an isolated pair of neutral Cl and Nb atoms, lowest electronic state found, the interaction energy over the bare nuclei's repulsion; scalar-relativistic r2SCAN (remark: not checked against measurements); Coulomb screening function at an internuclear distance of 2 Å -0.000719
isolated system of one neutral scandium atom and one neutral manganese atom, lowest electronic state found, the interaction energy over the bare nuclei's repulsion; scalar-relativistic r2SCAN (remark: not checked against measurements); Coulomb screening function at an internuclear distance of 0.2 Å 0.262; Coulomb screening function at an internuclear distance of 0.25 Å 0.203; Coulomb screening function at an internuclear distance of 0.3 Å 0.157; Coulomb screening function at an internuclear distance of 0.35 Å 0.122; Coulomb screening function at an internuclear distance of 0.4 Å 0.0975; Coulomb screening function at an internuclear distance of 0.45 Å 0.0795
isolated system of one neutral helium atom and one neutral fluorine atom, lowest electronic state found, the interaction energy over the bare nuclei's repulsion; scalar-relativistic r2SCAN (remark: not checked against measurements); Coulomb screening function at an internuclear distance of 0.25 Å 0.285; Coulomb screening function at an internuclear distance of 0.3 Å 0.222; Coulomb screening function at an internuclear distance of 0.35 Å 0.172; Coulomb screening function at an internuclear distance of 0.4 Å 0.134; Coulomb screening function at an internuclear distance of 0.45 Å 0.106; Coulomb screening function at an internuclear distance of 0.5 Å 0.0845
isolated system of one neutral silicon atom and one neutral molybdenum atom, lowest electronic state found, the interaction energy over the bare nuclei's repulsion; scalar-relativistic r2SCAN (remark: not checked against measurements); Coulomb screening function at an internuclear distance of 0.5 Å 0.0667; Coulomb screening function at an internuclear distance of 0.6 Å 0.0452; Coulomb screening function at an internuclear distance of 0.7 Å 0.0324; Coulomb screening function at an internuclear distance of 0.8 Å 0.0238; Coulomb screening function at an internuclear distance of 0.9 Å 0.0174; Coulomb screening function at an internuclear distance of 1 Å 0.0124